Ru(C2H5)Cp(CO)2 adsorbed on Ru(10-15) precovered with 4.1 C2H5 per nm², lateral cell area: 1.69 nm² by optB88-vdW//rev-vdW-DF2 (remark: the same calculation in rev-vdW-DF2 missed its lab check on clean surfaces; it binds differently on the clean surface) -> change in adsorption energy from the clean surface (positive if weaker) 1.42 eV